gas-phase dissociation Si(nBu)F2 → Si(nBu)F + F; r2SCAN-D4//ωB97X-D3(BJ) (remark: not checked against measurements); bond cleavage energy at 0 K: 5.48 eV
the gas-phase dissociation nPrOH⁺ → CH3CH2CHOH + H⁺, parent molecule: 1-propanol; ωB97M-V//ωB97X-D3(BJ) (remark: not checked against measurements); 0 K dissociation energy: 7.70 eV
strontium titanium oxide (Pm-3m, #221), cubic perovskite phase, pure shear stress on the (001) plane in the [110] direction; r²SCAN (remark: in r2SCAN the structure is unstable, or nearly so, even before it's strained); volume strain εV under 21% applied shear strain: 1.1 %; volume strain εV under 24.5% applied shear strain: 1.6 %; volume strain εV under 28% applied shear strain: 2.4 %; volume strain εV under 31.5% applied shear strain: 3.4 %; volume strain εV under 35% applied shear strain: 5.0 %; volume strain εV under 38.5% applied shear strain: 6.9 %
Ru(0001), with a quarter layer of O in hcp hollows (2×2), F atom (in CF; bonded to C) of reacted CF2 (split into CF (on Ru) and F (on Ru)), coverage 0.99 per nm²; PBEsol ΔSCF on r2SCAN+rVV10 geometries (remark: its lab check passed, but had no case like this; other products may be lower); F 1s binding energy (referenced to the Fermi level, calibrated to one measured line): 685.84 eV
aqueous [Bi(HO2)2(H2O2)(OH)] complex, distorted seesaw, singlet, ligand bound by 2 O and 1 OH, protonated at O ×3 and coordinated O; ligand, in any protonation state: peroxide; B3LYP-D4/C-PCM with no outer waters; O-H bond distance (most positive H): 0.975 Å; ZPVE: 193.5 kJ mol⁻¹; ligancy of Bi: 4
amorphous HfO2, reaction Hf-O + H2 → Hf-H + H-O of one molecule with one Hf-O bond, at one 2.17 Å bond picked as typical, with the attacked Hf bonded to 7 O, and the leaving O to 4 Hf at angles of 101°, 106° and 130° to the bond; r2SCAN+rVV10 (remark: barely checked against measurements; a learned potential made the glass; probably about 0.2 eV too low, to judge by coupled cluster on molecules; the search is unsure in glasses with a metal; the attacked bond doesn't fully break); ΔE‡ (relative to the separated gas molecule and glass): 2.18 eV; ΔE‡ relative to the molecule's lowest minimum beside the bond: 1.81 eV
polar orthorhombic ZrO2 doped with 6.25% La (cation-site basis) with both compensating (1.56%) and uncompensated (1.56%) vacancies on the O sites, mechanically free, single SQS configuration Zr30La2O62, uniform polarization flip, spacer layers turn polar and polar layers turn into spacers; r2SCAN+rVV10; mean anion travel with respect to the cation sublattice: 0.508 Å; average effective charge carried by an anion during switching: -2.00 e
In2O3 (Ia-3) with Sc on 3.12% of the In sites (9.5×10²⁰ cm⁻³), periodic array of neutral dopants, site beside 6 O, at the undoped r2SCAN lattice, site symmetry 2, no spin-orbit coupling; LAK on r2SCAN geometries (remark: not checked against measurements; another form is close in energy, and other methods may prefer it); number of free charge carriers in the host bands per impurity atom: 0.00
sphalerite-type Al0.67Sc0.33N with Mg and Hf occupying 2.08% and 2.08% of the cation sublattice, respectively, zero pressure, one Al30Sc16HfMgN48 SQS; PBEsol (remark: not checked against measurements); cell parameter a: 4.551 Å
borophosphosilicate glass with three B and two P to 14 Si (modelled as Si28B6P4O75), reaction P-O + H2O → P-OH + H-O of one molecule with one P-O bond, at one 1.57 Å bond picked for a low transition state, with the attacked P bonded to 4 O, and the leaving O to 1 P and 1 Si at an angle of 128° to the bond; PBE0-D3(BJ) on r2SCAN+rVV10 geometries (remark: the glass is a bond-switching model); calculated band gap at Γ of the host cell before the molecule is added: 7.73 eV; calculated Γ-point electronic gap of the cell in the initial state (molecule in place, not yet reacted): 7.48 eV; calculated supercell band gap at Γ in the product state: 7.65 eV
gaseous Zr(NCO)(OMe)3, name: (isocyanato)trimethoxozirconium; binary-encounter-Bethe (BEB) theory on Hartree-Fock orbitals with an ωB97M-V threshold (remark: not checked against measurements; Hartree-Fock's electronic state may differ from DFT's); total electron ionization (EI) cross-section maximum: 20.4 Å²; electron energy E_max at peak ionization cross section: 88 eV
indium gallium oxide (amorphous, 1 In per 2 Ga), O atom (bonded to 1 In and 2 Ga; 3.57 Å from the defect) at interstitial H (charge -1; as a hydroxyl; nearest metals Ga at 2.4 Å, In at 2.5 Å, In at 2.8 Å, Ga at 2.9 Å and Ga at 3.0 Å); LAK on r2SCAN geometries (remark: such values missed their lab check; a learned potential made the glass; it may ionize in a larger cell; metals trap two of the electrons, and in HSE06 such forms are almost never as stable as charge +1); C_Q(¹⁷O): -4.94 MHz
amorphous-phase Zr2Al2O7; r2SCAN on r2SCAN+rVV10 cells (remark: a learned potential made the glass); static dielectric constant: 15.85; electronic dielectric constant: 3.91
rutile-phase TiO2 containing 2 Al in place of Ti and 1 vacant O site per 16 formula units, lowest arrangement found, (110) film strained 50% of the way to the lattice of RuO2, space group Cm; PBEsol (remark: not checked against measurements; the rutile cell can't hold a distortion that may lower it; for one orientation of the dopants); lowest optical phonon frequency ω(Γ) for the 47-atom cell with no LO-TO correction: 80 cm-1; highest long-wavelength optical phonon frequency (47-atom cell, no longitudinal-transverse splitting): 876 cm-1
MoO(OH)N on β-Mo2N(001) with both Mo and N atoms in the terminating layer; rev-vdW-DF2; shortest Mo_ads–Mo_surf distance: 2.55 Å; shortest N–Mo bond length between adsorbate and surface: 2.08 Å; shortest O–Mo bond length between adsorbate and surface: 2.02 Å; intra-adsorbate Mo–N bond length: 1.84 Å; maximum Mo-O bond length within the adsorbate: 1.91 Å; intra-adsorbate O–H bond length: 0.97 Å
AlH2I adsorbed on Al-terminated γ-TiAl(110); detailed balance with unit sticking on rev-vdW-DF2 (remark: this method missed its lab check on binding energies; a bond is so stretched that an adsorbate may be little more than its pieces); desorption rate constant at 200 °C, log10(k/s⁻¹): -5.8; desorption rate constant at 300 °C, log10(k/s⁻¹): -1.8; desorption rate constant at 400 °C, log10(k/s⁻¹): 1.0
the reaction Ta((CH3)3CN)(N(CH3)2)2(NH2)* → Ta((CH3)3CN)(N(CH3)2)2(NH)* + H* on N-terminated ε-TaN(10-11); r2SCAN+rVV10//rev-vdW-DF2 (remark: the same calculation in rev-vdW-DF2 missed its lab check); forward activation barrier from the adsorbed reactant: 0.93 eV
amorphous indium gallium zinc oxide with an atomic ratio of In:Ga:Zn = 5:1:6, Zn atom (bonded to 4 O; 3.58 Å from the defect) at an O vacancy holding one H (charge +1; as H on metal; the missing O was bonded to 1 In, 1 Ga and 1 Zn; nearest metals Ga at 1.8 Å, Zn at 2.0 Å, In at 2.5 Å, Zn at 3.3 Å and In at 3.8 Å); r²SCAN (remark: not checked against measurements; a learned potential made the glass; without the cell's charged background, about 0.2 eV higher per unit of positive charge; with the core hole its sign may differ); Zn 1s XPS binding energy shift (initial-state approximation) referenced to the mean of all Zn sites in the defect-free film: 0.11 eV; Zn 1s binding energy shift in the initial-state approximation, relative to the same atom without the defect: -0.02 eV
tBuNH2 adsorbed on bare Rh(111), adsorbed without dissociation, 1.01/nm²; rev-vdW-DF2 (remark: the same calculation in r2SCAN+rVV10 missed its lab check); adsorbate binding energy Eb (more negative = stronger binding): -1.44 eV
gaseous PCl2(OiPr), name: dichloro(isopropoxy)phosphine; binary-encounter-Bethe (BEB) theory on Hartree-Fock orbitals with an ωB97M-V threshold (remark: not checked against measurements); total ionisation cross section σ_ion for 12 eV electrons: 0.308 Å²; total ionisation cross section σ_ion for 15 eV electrons: 1.63 Å²; total ionisation cross section σ_ion for 20 eV electrons: 5.49 Å²; total ionisation cross section σ_ion for 30 eV electrons: 11.3 Å²; total ionisation cross section σ_ion for 50 eV electrons: 16.5 Å²; total ionisation cross section σ_ion for 70 eV electrons: 17.6 Å²
indium gallium oxide (amorphous, 2 In per 1 Ga), O atom (bonded to 2 In and 1 Ga at 1.81 to 2.18 Å), pristine, quenched model 1; LAK on r2SCAN geometries (remark: such values missed their lab check; a learned potential made the glass); C_Q(¹⁷O): 4.62 MHz
stepped 4H-SiC(000-1) surface with bilayer steps, H-terminated except at the reaction site, reaction BH3(g) → BH2* + H* (dissociative adsorption; BH2 goes to the C atom and H to the Si atom) at an atom of a step's edge and a top atom bonded to it (bare Si and bare C), 2.62 nm² slab cell; rev-vdW-DF2//r2SCAN+rVV10 (remark: not checked against measurements); energy of adsorption before reaction, with negative values for bound states: -2.05 eV; E(product) − E(separated reactants): -3.23 eV
gaseous CuH2, name: copper dihydride; ωB97X-D3(BJ); harmonic frequency ω_1 (of 3 modes, lowest first): 638 cm-1; harmonic frequency ω_2 (of 3 modes, lowest first): 1694 cm-1; harmonic frequency ω_3 (of 3 modes, lowest first): 1821 cm-1
gas-phase dissociation AlCl2(NEt2)⁺ → AlCl2⁺ + NEt2; ωB97M-V//ωB97X-D3(BJ) (remark: not checked against measurements); 0 K dissociation energy: 3.67 eV
a-InGaZnO4 cooled at a rate of 3 × 10¹² K/s, In atom (bonded to 4 O; to 5 O without the defect; 3.79 Å from the defect) at an O vacancy (charge 0; the missing O was bonded to 1 In, 1 Ga and 2 Zn; nearest metals Ga at 1.6 Å, Zn at 1.9 Å, Zn at 2.5 Å, In at 2.5 Å and Ga at 3.5 Å); r²SCAN (remark: such values missed their lab check, which had only other elements; a learned potential made the glass); quadrupole coupling constant C_Q of ¹¹⁵In: 183 MHz; ηQ: 0.19
CaZn2Si2 (I4/mmm), r2SCAN structure; PBEsol + Boltzmann transport with a constant mean free path (remark: the same calculation in r2SCAN missed its lab check); apparent carrier density 1/(e·abs(⟨RH⟩)) at 295 K: 19.9 ×10²² cm⁻³; ratio of Hall mobility to mean free path (in nm) at 295 K: 0.137 cm²/(V s)
a (110) superlattice of rutile TiO2 and SiO2, 2 and 1 cation planes in turn, stress-free, space group Cmcm; HSE06 on r2SCAN+rVV10 geometries (remark: not checked against measurements; functionals give different space groups; one mode may be slightly unstable); calculated E_gap: 2.99 eV
free pair of neutral germanium and lutetium atoms, lowest-lying state found, measured from the free-atom dissociation limit; scalar-relativistic Hartree-Fock (remark: not checked against measurements); energy relative to the separated atoms at R = 0.8 Å: 458.1 eV; energy relative to the separated atoms at R = 0.9 Å: 280.1 eV; energy relative to the separated atoms at R = 1 Å: 177.2 eV; energy relative to the separated atoms at R = 1.1 Å: 113.8 eV; energy relative to the separated atoms at R = 1.2 Å: 73.79 eV; energy relative to the separated atoms at R = 1.3 Å: 48.31 eV
H2O/α-quartz SiO2(0001), geminal silanol density 9.7 nm⁻², adsorbed without dissociation, 0.70/nm²; r2SCAN+rVV10; shortest H···O hydrogen-bond distance (surface O-H donor): 1.60 Å; maximum change in O–H bond length upon adsorption: 0.018 Å
the reactant complex of the gas-phase protolysis WCl5 + (CH3)3CNH2 → W((CH3)3CNH)Cl4 + HCl, doublet; PW6B95-D3(BJ)//ωB97X-D3(BJ) (remark: not checked against measurements; strong spin-orbit coupling is left out); enthalpy relative to the separated reactants at 298 K: -127.8 kJ mol⁻¹
gas-phase ion-pair formation e⁻ + EtCHO → CH3CH2CO⁺ + H⁻ + e⁻, parent molecule: propanal; r2SCAN-D4//ωB97X-D3(BJ) (remark: not checked against measurements); thermochemical onset at 0 K: 9.80 eV
aqueous [Co(HO2)(H2O2)(O2)(H2O)3] complex, octahedral, quintet, ligand bound by 2 O and 1 OH, protonated at O ×2 and coordinated O; ligand, in any protonation state: peroxide; ωB97M-V/SMD//B3LYP-D4 with no outer waters (remark: a ligand is largely a radical, so the oxidation state is only formal); lowest Wiberg bond order from Co to the ligand's O: 0.22; highest Wiberg bond order from Co to the ligand's O: 0.29; Wiberg bond order from Co to the ligand's OH: 0.10; WBI_min(Co–OH2): 0.14; largest Co–O(water) Wiberg bond index: 0.16